compound, symmetry, system, method, remark, result
triclinic Li16CuTi5Nb2Si8O39(O2), P1, -, r2SCAN, -, formation energy -2.70 eV per atom
cubic V2MoIn(311) surface, Fm-3m, -, r2SCAN, -, workfunction 3.93 eV
monoclinic Mo7B2, C2/m, -, r2SCAN, -, formation energy -0.13 eV per atom
GeO, C2/m, no spin, r2SCAN+rVV10, -, theoretical density 4.64 g/cc; cohesive energy (E_coh) 4.66 eV per atom
orthorhombic CuFeO(AsO4), Pnma, -, r2SCAN+U, -, cell volume per atom 11.8 A^3/atom
trigonal Ag2Zn2O5, P-3m1, -, r2SCAN, -, theoretical density 6.66 g/cc; formation energy ΔEcp relative to the most competing phases 176 meV atom⁻¹; cohesive energy (E_coh) 3.17 eV per atom; total DOS at the Fermi energy 0.34 per eV per atom
Co3RhSi2, P21/m, -, r2SCAN, -, magnetic moment per atom 0.48 Bohr magnetons per atom
orthorhombic TiMo4Ga2, Pmm2, -, r2SCAN, -, magnetic moment per atom 0.00 Bohr magnetons per atom
monoclinic BiNbReO6(101) surface, P21, -, r2SCAN, -, surface energy γ 0.93 J m⁻²
orthorhombic Sr3SnO4, Pca21, -, r2SCAN, -, cell volume per atom 17.7 A^3/atom
hexagonal Dy2Mn3Co7, P-6m2, -, r2SCAN, 4f moments left out, magnetic moment per atom 1.72 Bohr magnetons per atom
orthorhombic Ti2V3P5, Cmcm, -, r2SCAN+rVV10, -, theoretical density 4.54 g/cc; formation energy ΔEcp relative to the most competing phases 97 meV atom⁻¹; cohesive energy (E_coh) 5.23 eV per atom; total DOS at the Fermi energy 0.44 per eV per atom